DFT results

When InKC2O6 (R-3) is calculated with MACE-MPA-0+D3(BJ) (machine-learned potential), the G_VRH is 24.11 GPa, the Hill-averaged Young's modulus is 62.98 GPa, the C11 is 120.2 GPa, the C12 is 40.38 GPa, the C13 is 37.57 GPa and the C33 is 54.89 GPa. We ran PET-OMAD-S (machine-learned potential) on Ag6AsPTe8 (Pm) and found that its bulk elastic modulus is 41 GPa. When Sc4AsS3 (I4/mmm) is calculated with MACE-MPA-0 (machine-learned potential), the formation energy is -1.76 eV per atom. When Ga2Cu3Ni3 (Pmmm) is calculated with HSE, the formation energy is -0.24 eV per atom. When Sn4Pd8CaSr (I422) is calculated with SevenNet-0 (machine-learned potential) (remark: without LO-TO splitting), the top zone-centre optical mode is 187 cm^-1. We ran GGA-PBEsol on TiRh4Al5 (P4/mmm) and found that its volume per atom is 13.7 Å³ per atom. When CdIn2SiO6 (R3) (R3 order with 65% unlike pairs) is calculated with GGA-PBEsol, the energy difference ΔE with respect to the R-3 ordered configuration is -18.38 meV/atom. We ran SG4 on Ni3IrCa2P4 (P-4m2) and found that its calculated band gap is 0.00 eV. When Ba2MnAl2O6 (R-3m) is calculated with GGA-PBEsol, the formation energy is -2.43 eV per atom. We ran EV93 on Ag3CoSc4 (P4/mmm) ([001] axis strained uniaxially by +3.6%) and found that its electronic DOS in a window of about ±0.2 eV centered on the Fermi energy is 0.839 states/eV per atom, its spin polarization near E_F is 2.77 % and its maximum atom-resolved spin moment is 0.935 Bohr magnetons. We ran r²SCAN on Al4InBAs6 (Cm) (lattice fixed to that of InAl4BP6) and found that its absorption edge at α = 10 μm⁻¹ is 3.155 eV, its reflectance at 589 nm is 29.32 %, its refractive index at 589 nm is 3.360, its imaginary refractive index (589 nm) is 0.074, its refractive index at 193 nm is 1.674 and its imaginary refractive index (193 nm) is 3.033. We ran SCAN on GaAlCuY (Cmc21) and found that its calculated band gap is 0.00 eV. When MnHgSeTe (P3m1) is calculated with GGA-PBEsol, the electronic DOS in a window of about ±0.2 eV centered on the Fermi energy is 0.200 states/eV per atom, the spin polarization near E_F is -58.06 % and the maximum atom-resolved spin moment is 4.326 Bohr magnetons. We ran GGA-PBEsol on Ni8CoFe2 (C2/m) and found that its volume per atom is 10.5 Å³ per atom. We ran PET-OMat-S (machine-learned potential) on ZnPd2FeSc4 (R-3m) and found that its C44 is 38.58 GPa, its Voigt-Reuss-Hill Poisson ratio ν_VRH is 0.312, its longitudinal sound speed in the polycrystalline material is 4.858 km s⁻¹, its polycrystalline shear wave velocity is 2.539 km s⁻¹ and its Debye temperature (elastic) is 325.0 K. We ran rev-vdW-DF2 on H2Mg2O3 (P-3m1) and found that its volume per atom is 8.6 Å³ per atom.